First-principles data

Formula & Space group & Case & Functional & Result \\
\hline
CaCu4Zn4 & - & (101) film, about 11 Å thick (on the ordered crystal's own axes), with Mn for the outermost Cu & PBEsol & mean nearest-neighbor separation 2.470 Å; thickness between the outermost atoms 10.56 Å; substituent–host NN distance in the slab 2.468 Å \\
FePd$_5$Cu$_6$ & Immm & (001) facet, 11.5 Å film & PBEsol & mean nearest-neighbor separation 2.546 Å; z$_{max}$ − z$_{min}$ of the slab's atomic positions 9.660 Å; smallest interatomic separation 2.497 Å \\
TaNiAl$_2$ & P4/mmm & (110) facet, 4.0 Å film & r2SCAN & mean nearest-neighbor separation 2.502 Å; z$_{max}$ − z$_{min}$ of the slab's atomic positions 2.057 Å; smallest interatomic separation 2.436 Å \\
LiZrRhPb & F$\bar{4}$3m & (110) facet, 9.2 Å film & r2SCAN & mean nearest-neighbor separation 2.641 Å; z$_{max}$ − z$_{min}$ of the slab's atomic positions 9.763 Å; smallest interatomic separation 2.582 Å \\
K$_2$PdF$_4$ & C2/m & (110) facet, 5.0 Å film & HSE06 & mean nearest-neighbor separation 2.146 Å; z$_{max}$ − z$_{min}$ of the slab's atomic positions 3.640 Å; smallest interatomic separation 1.962 Å \\
MAX-phase Ti$_2$GaN & - & (10$\bar{1}$0) facet, 10.3 Å film & r2SCAN & mean nearest-neighbor separation 2.213 Å; z$_{max}$ − z$_{min}$ of the slab's atomic positions 9.332 Å; smallest interatomic separation 2.007 Å \\
Fe4Co4PtNi & Amm2 & (010) surface, 5.4 Å film & PBEsol & mean nearest-neighbor separation 2.447 Å; z$_{max}$ − z$_{min}$ of the slab's atomic positions 3.737 Å; smallest interatomic separation 2.379 Å \\
MnAlB & C2/m & (010) facet, 4.4 Å film & r2SCAN & mean nearest-neighbor separation 1.968 Å; z$_{max}$ − z$_{min}$ of the slab's atomic positions 3.216 Å; smallest interatomic separation 1.607 Å \\
CoNi$_2$Se$_4$ & C2/m & (001) facet, 10.6 Å film & r2SCAN & mean nearest-neighbor separation 2.316 Å; z$_{max}$ − z$_{min}$ of the slab's atomic positions 9.968 Å; smallest interatomic separation 2.249 Å \\
HfNiGe$_2$ & P4/nmm & (100) facet, 7.6 Å film & PBEsol & mean nearest-neighbor separation 2.486 Å; z$_{max}$ − z$_{min}$ of the slab's atomic positions 6.059 Å; smallest interatomic separation 2.295 Å \\
ordered In$_{0.5}$Ga$_{0.25}$Al$_{0.25}$Te & I$\bar{4}$2m & (100) facet, 4.1 Å film & HSE06 & mean nearest-neighbor separation 2.830 Å; z$_{max}$ − z$_{min}$ of the slab's atomic positions 2.808 Å; smallest interatomic separation 2.642 Å \\
CrRh$_2$Te$_4$ & C2/m & (001) facet, 5.9 Å film & PBEsol & mean nearest-neighbor separation 2.568 Å; z$_{max}$ − z$_{min}$ of the slab's atomic positions 5.152 Å; smallest interatomic separation 2.559 Å \\
TiPtSi2 & Pmn21 & (100) surface, 8.0 Å film & r2SCAN & mean nearest-neighbor separation 2.494 Å; z$_{max}$ − z$_{min}$ of the slab's atomic positions 6.202 Å; smallest interatomic separation 2.439 Å \\
Rb$_2$YScS$_4$ & - & (11$\bar{2}$0) slab, about 8 Å thick, with K for the outermost Rb & PBEsol & mean nearest-neighbor separation 2.677 Å; thickness between the outermost atoms 6.399 Å; substituent–host NN distance in the slab 3.149 Å \\
Ti$_3$In$_3$Al$_2$ & P$\bar{6}$2m & (10$\bar{1}$0) facet, 19.2 Å film & r2SCAN & mean nearest-neighbor separation 2.777 Å; z$_{max}$ − z$_{min}$ of the slab's atomic positions 17.58 Å; smallest interatomic separation 2.653 Å \\
BaRh$_2$In & R$\bar{3}$m & (10$\bar{1}$0) facet, 4.0 Å film & r2SCAN & mean nearest-neighbor separation 2.679 Å; z$_{max}$ − z$_{min}$ of the slab's atomic positions 3.357 Å; smallest interatomic separation 2.462 Å \\